Calculated properties

V_Ge center in the near-interface region of SiO2-on-Si0.5Ge0.5(001) with Si0.5Ge0.5 strained in plane to Si, 2.0 Å into the Si0.5Ge0.5 from interface 2, at a site bonded to 1 Ge + 3 Si
functional: hybrid DFT (HSE06)
remark: one site in one model; one charge is only metastable; the defect moves or rebonds away from this site; not converged with the cell's size; this method missed its lab check
E_t − E_v (+2/+1), Si0.5Ge0.5: -0.60 eV
CTL (+2/+1) depth below the Si0.5Ge0.5 CBM: 1.33 eV
(+2/+1) charge transition level above the VBM of amorphous SiO2: 4.08 eV
E_CBM(a-SiO2) − ε(+2/+1): 3.39 eV